DFT results

Compound, Space group, Case, Method, Remark, Result
monoclinic RbDyP2O7, "P21/c, no. 14", -, hybrid DFT (HSE06), 4f levels left out, computed bandgap energy 6.85 eV
tetragonal Pt2Ag4Ga, "I4/mmm, no. 139", -, DFT (r2SCAN), -, enthalpy of formation -0.25 eV per atom
rock-salt MgSe, Fm-3m, -, DFT (r2SCAN), -, computed Kane energy E_P of the lowest direct interband transition 17.05 eV
triclinic Co2Ni13, "P-1, no. 2", -, DFT (r2SCAN), -, modulus of elasticity in shear 107 GPa; elastic modulus 276 GPa
NF3, P-3, -, r²SCAN+rVV10, -, density 2.21 g/cm3; cohesion energy 2.39 eV per atom
monoclinic HfV3O8, "Pc, no. 7", -, r²SCAN+U, -, incompressibility 198 GPa
monoclinic SrLaNiH5, "P21/m, no. 11", -, DFT (r2SCAN), -, net magnetic moment μ 0.00 μB/atom
orthorhombic CaLu2O4, "Pnma, no. 62", "gap: own, wavelength: 589, thickness: 500", "r²SCAN with independent particles and r²SCAN's gap, where absorption reaches 1 per μm", 0.64 eV above the gap, E(α = 1 μm⁻¹) 4.67 eV
tetragonal HgIn2Te4, "P-42c, no. 112", -, r²SCAN+rVV10, -, enthalpy of formation -0.38 eV per atom
tetragonal BiScSe, "P4/nmm, no. 129", -, r²SCAN+rVV10, -, net magnetic moment μ 0.00 μB/atom
trigonal Mo2Tc, "P-3m1, no. 164", (10-13) surface, r²SCAN+rVV10, -, E_surf 3.37 J/m²
tetragonal CaO2, "I4/mmm, no. 139", -, hybrid DFT (HSE06), -, computed bandgap energy 5.03 eV
monoclinic ordered Hg0.2Zn0.8Te, "P21, no. 4", (301) surface, r²SCAN+rVV10, -, E_surf 0.35 J/m²
monoclinic SrB2C8, "C2/c, no. 15", -, hybrid DFT (HSE06), -, atomic volume 12.4 Å3/atom
KYTe2, R-3m, "temperature: 300, grain: 50", "Boltzmann equation in PET-MAD, on a structure that the potential relaxed and DFT didn't", -, "average lattice thermal conductivity at room temperature for a grain size of 50 nm (BTE, machine-learning potential) 2.21 W/mK"
A15 Nb3Ga, -, -, DFT (r2SCAN), -, enthalpy of formation -0.24 eV per atom